Simulation summary

Task: estimate the ωB97X-D3(BJ) result for the gas-phase ligand exchange InF3 + SnCl4 → InClF2 + SnCl3F.
Answer: reaction entropy at 298 K and 1 bar 20.4 J/(mol K) and zero-point contribution to the reaction enthalpy 0.5 kJ/mol